With r2SCAN, we obtain for interstitial H near the interface of Si3N4 on Si(111) (4.1 Å into the Si from interface 2, bonded to 2 Si at charge +1, bonded to 1 Si at charge -1) (remark: one site in one model; the same calculation in HSE06 missed its lab check) a +1/0 trap level above the silicon valence band edge of 0.55 eV.

Calculations on interstitial H near the interface of SiO2 on Si(110) (4.4 Å into the amorphous SiO2 from interface 1, bonded to 1 O at charge +1, bonded to 1 Si at charge -1) with HISS (remark: one site in one model; one charge is only metastable; its rebonding leaves an atom further out short of a bond; the same calculation in HSE06 missed its lab check) yield a 0/-1 trap level above the silicon valence band edge of -0.16 eV.

Calculations on interstitial Si near the interface of HfO2/SiO2 on Si(001) (2.6 Å into the amorphous SiO2 from interface 1, the upper (001) face of Si against SiO2, bonded to 2 O at charge +2, bonded to 1 O + 2 Si at charge -2) with TASK (remark: one site in one model; includes a wider rearrangement of the stack; the defect moves or rebonds away from this site; not converged with the cell's size; the same calculation in HSE06 missed its lab check) yield a -1/-2 trap level above the silicon valence band edge of 0.41 eV.

With r2SCAN, we obtain for the near-interfacial P_Si defect with H incorporated in Si$_4$O$_5$N$_2$-on-Si(001) (distance from interface 1 into the Si: 1.0 Å) (remark: one site in one model; one charge is only metastable; the same calculation in HSE06 missed its lab check) a +2/0 trap level above the silicon valence band edge of -0.13 eV and a +1/0 trap level above the silicon valence band edge of -0.34 eV.

With HSE06, we obtain for a V_O–2H complex near the HfO$_2$/Si(001) interface (2.7 Å inside the amorphous HfO$_2$ layer from interface 1, the top (001) Si face) (remark: one site in one model; the passivant doesn't stay bonded at the defect; this method missed its lab check) a +4/+2 trap level above the silicon valence band edge of 0.01 eV.

With HISS, we obtain for a silicon vacancy (V_Si) in the vicinity of the Si(001)-Al$_2$O$_3$ interface (3.0 Å into the Si from interface 2, the lower (001) face of Si against Al2O3, at a site bonded to 4 Si) (remark: one site in one model; includes a wider rearrangement of the stack; the same calculation in HSE06 missed its lab check) a -1/-2 trap level above the silicon valence band edge of 1.17 eV.